Compound & System & Functional & Remark & min E_seg vs. interstitial solute in bulk Ru (E_seg < 0: segregation favored) [eV] \\
\hline
C at the Σ13 (31-40)[0001] STGB in hcp Ru & solute coverage of one atom per 0.83 nm² & PBEsol & the same calculation in r2SCAN missed its lab check & -1.30 \\